Computed values

cubic perovskite RuSrO3 by r²SCAN (remark: has imaginary modes; may be too low, without LO-TO splitting) => phonon cut-off frequency ν_max 708 cm⁻¹
tetragonal Hf2La2O5S2 (space group I4/mmm, tetragonal), electron transport by r2SCAN+SOC => absolute Seebeck coefficient S(T = 300 K) at doping level N = 1e+18 cm⁻³ -490 μV/K, absolute Seebeck coefficient S(T = 300 K) at doping level N = 1e+19 cm⁻³ -292 μV/K, absolute Seebeck coefficient S(T = 300 K) at doping level N = 1e+20 cm⁻³ -102 μV/K
cubic Y4Sb3 (space group I-43d, cubic) by r2SCAN+rVV10 => mean onsite force constant of the yttrium atoms 88 N/m, mean onsite force constant of the antimony atoms 106 N/m
triclinic In2ZnSe3S (space group P1, triclinic) by r2SCAN+rVV10 and r2SCAN => Fröhlich α (electrons) 0.462, e⁻ polaron binding energy 13 meV, electron effective mass including polaronic renormalisation 0.17 mₑ, Fröhlich coupling constant α for holes 0.951, hole polaron stabilization energy 27 meV, averaged LO-phonon energy ELO 28 meV